Computed values

At the rev-vdW-DF2 level, SiH3N(CH3)2 adsorbed on Si-terminated PtSi(011) (axes b < a < c) precovered with 3.8 PF3 per nm² (lateral cell area: 1.58 nm²) (remark: the layer rearranges into a lower form than its reference) shows a shortest adsorbate-to-substrate N–Si bond distance of 1.96 Å, an intramolecular C–N bond length of the adsorbed species of 1.50 Å, an intramolecular N–Si bond length of the adsorbed species of 1.85 Å and a largest Si-H bond length inside the adsorbate of 1.49 Å.
According to rev-vdW-DF2, SiH3N(CH3)2* on Ni/Si-terminated NiSi(111) precovered with 2.6 PF3/nm² (lateral cell area: 1.16 nm²) (remark: the layer rearranges into a higher form than its reference, and a lower one may exist; an adsorbed state may be short-lived) has a shortest adsorbate-to-substrate N–Si bond distance of 1.95 Å, a shortest adsorbate-to-substrate Si–Ni bond distance of 2.28 Å, a shortest bond from adsorbate Si to surface Si of 2.80 Å, a shortest adsorbate-to-substrate H–Ni bond distance of 1.54 Å, an intramolecular C–N bond length of the adsorbed species of 1.49 Å and an intramolecular N–Si bond length of the adsorbed species of 1.88 Å.